At the TM level, Mg2GaVO6 (R3, rhombohedral) shows a conduction-band effective mass of 1.31 m0. According to DFT (PBEsol), CaZrSeO6 (P312, trigonal) has a conduction-band effective mass of 0.55 m0. According to r2SCAN meta-GGA, MgCdSeTe (R3m, rhombohedral) has a conduction-band effective mass of 0.16 m0. At the DFT (PBEsol) level, Cd2GeSiN4 (I-42m, tetragonal) shows a conduction-band effective mass of 0.14 m0. According to r2SCAN meta-GGA, ZrTiO4 (Pmmm, orthorhombic) (uniaxially strained by +1.2% along [010]) has a conduction-band effective mass of 0.95 m0. According to r2SCAN meta-GGA, Mg3SnSi2O8 (C2/m, monoclinic) (+2% biaxial (100) strain at constant perpendicular cell length) has a conduction-band effective mass of 2.22 m0. At the DFT (PBEsol) level, orthorhombic MgSiN2 (external pressure of 6 GPa) shows a conduction-band effective mass of 0.37 m0. At the WC level, KGaC2O6 (R-3, rhombohedral) shows a conduction-band effective mass of 1.04 m0. At the HSE06 hybrid DFT level, Ba2TiSnO6 (P4/mmm, tetragonal) shows a conduction-band effective mass of 0.38 m0. At the DFT (PBEsol) level, Na3Cu3P2S8 (P1, triclinic) shows a conduction-band effective mass of 0.30 m0. At the HSE06+D3(BJ) level, C10H8BrAs3O2 (P21/m, monoclinic) shows a conduction-band effective mass of 3.09 m0. At the r2SCAN+D3(BJ) level, C16H4Br4N4 (P-1, triclinic) (+3.6% biaxial (100) strain at constant perpendicular cell length) (remark: doubtful) shows a conduction-band effective mass of 2.67 m0. At the DFT (PBEsol) level, AgC2N3 (Pnma, orthorhombic) (remark: doubtful) shows a conduction-band effective mass of 0.68 m0. According to r2SCAN+D3(BJ), InAlTeSe2 (Cm, monoclinic) has a conduction-band effective mass of 0.19 m0. According to rev-vdW-DF2, C8H6N2O2Se4 (P-1) (-0.8% biaxial strain in the (100) plane) (remark: doubtful) has a conduction-band effective mass of 0.63 m0. At the DFT (PBEsol) level, Al7P6Sb (Cm, monoclinic) (uniaxially strained by -0.75% along [010]) (remark: doubtful) shows a conduction-band effective mass of 0.31 m0.